Simulation summary

[DFT-r2SCAN] Mg2Ni9Ga8 (space group R-3m, no. 166): ρ = 7.44 g/cm3, energy relative to competing phases = -3 meV/atom, cohesion energy = 3.96 eV per atom, N(EF) = 0.38 per eV per atom
[DFT-r2SCAN] TbNiSi2 (space group Cmcm, no. 63): ρ = 7.03 g/cm3, energy relative to competing phases = -31 meV/atom, N(EF) = 0.35 per eV per atom
[r2SCAN+U] Nd7Mn9O28 (space group Pm, no. 6): ρ = 6.31 g/cm3, energy relative to competing phases = 33 meV/atom
[DFT-r2SCAN] MgNi3O6 (space group C2/m, no. 12): ρ = 4.86 g/cm3, cohesion energy = 4.66 eV per atom, N(EF) = 0.414 per eV per atom